First-principles data

We ran DFT-HSE06 on intermetallic Ag2Sn3 [P-3m1, no. 164] (on the lattice of Ag2In3) and found that its calculated energy gap is 0.00 eV.
When In7P2As3Sb2 [R3m] is calculated with WC, the calculated energy gap is 0.00 eV.
When tantalum(II) oxide [R-3m, no. 166] (at 16 GPa) is calculated with HISS, the calculated energy gap is 0.00 eV.
We ran DFT-HSE06 on gallium orthoniobate [I-4, no. 82] (+1% uniaxial strain along [110]) and found that its calculated energy gap is 6.56 eV.
When strontium fluorotitanate [R-3m, no. 166] (-1.5% biaxial strain in the (0001) plane) is calculated with DFT-HSE06, the calculated energy gap is 6.54 eV.
We ran TPSSh on zinc-blende SiGe [F-43m, no. 216] (+2.4% biaxial strain in the (110) plane, other dimensions held) and found that its calculated energy gap is 0.98 eV. Experimentally, Si0.5Ge0.5 (alloy, amorphous) has an optical gap of 1.45 eV (film, hydrogenated a-Si,Ge:H, about 50 at.% Ge, glow discharge, Tauc plot).
We ran DFT-HSE06 on intermetallic Ti2NiAu [P4mm, no. 99] (+2.4% biaxial strain in the (100) plane, other dimensions held) and found that its calculated energy gap is 0.00 eV.
We ran DFT-HSE06 on magnesium thorium nitride (MgThN2) [Pmmn, no. 59] and found that its calculated energy gap is 1.91 eV.
We ran DFT-r2SCAN on RbKP2F8 [C2] and found that its calculated energy gap is 4.96 eV.
When barium calcium gold phosphide (BaCaAu2P2) [P-3m1, no. 164] is calculated with HISS, the calculated energy gap is 0.00 eV.
When intermetallic La2NiCu3 [Pmm2, no. 25] is calculated with DFT-HSE06, the calculated energy gap is 0.00 eV.
When As4 Ga4 In1 P1 [R3m, no. 160] (at 2 GPa) is calculated with DD-RSH-CAM, the calculated energy gap is 1.07 eV.